r²SCANh run on kesterite copper zinc silicon sulfide (I-4) finished: net magnetic moment μ = 0.00 μB/atom
DFT-r2SCAN run on tetragonal ZrTiAs (I4/mmm) finished: net magnetic moment μ = 0.00 μB/atom
r²SCAN+U run on triclinic CuNbO3F (P-1) finished: net magnetic moment μ = 0.00 μB/atom
DFT-r2SCAN run on cubic La3Au3Sb4 (I-43d) finished: net magnetic moment μ = 0.00 μB/atom
DFT-r2SCAN run on Sc3Mg13 (Amm2) finished: net magnetic moment μ = 0.00 μB/atom
DFT-r2SCAN run on tetragonal NH4ScCl4 (I41/a) finished: net magnetic moment μ = 0.00 μB/atom
DFT-PBEsol run on orthorhombic Ag2Au3Zn3 (Immm) finished: net magnetic moment μ = 0.00 μB/atom
DFT-HSE06 run on Tm2MoO6 (C2/c) (remark: 4f moments left out) finished: net magnetic moment μ = 0.00 μB/atom
r²SCAN+rVV10 run on trigonal Cs2LiAlCl6 (P-3m1) finished: net magnetic moment μ = 0.00 μB/atom
DFT-HSE06 run on monoclinic Ca2ZnAsN (P21/m) finished: net magnetic moment μ = 0.00 μB/atom
DFT-r2SCAN run on trigonal TiV3Ga2C2 (P3m1) finished: net magnetic moment μ = 0.00 μB/atom
DFT-r2SCAN run on Ti2NiSi2 (Immm) finished: net magnetic moment μ = 0.00 μB/atom